Simulation summary

* scandium indium sulfide ScInS2 (#15): DFT (r2SCAN) ρ_calc 3.99 g cm⁻³, ΔE vs. competing phases 35 meV per atom, cohesive energy 4.60 eV atom⁻¹
* SrAs2O4 (P21/c): hybrid DFT (HSE06) cell volume per atom 16.4 Å3/atom
* KSiTe2 (#121): r2SCAN+rVV10 magnetic moment per atom 0.00 μB/atom
* magnesium gallium nitride Mg3Ga3N5 (#10): hybrid DFT (HSE06) computed min. direct gap 2.37 eV, ρ_calc 4.51 g cm⁻³